Calculations on a Ga dangling bond (backed by three N) with Ge in place of the Ga near the interface of HfO2 on GaN(0001) (0.7 Å into the GaN from interface 1, the Ga face, (0001), of GaN against HfO2) with r2SCAN (remark: one site in one model; not checked against measurements) yield a passivation reaction energy (negative if exothermic) exchanging atoms with Ge and α-Ga (Fermi level at mid-gap of GaN) of 1.03 eV.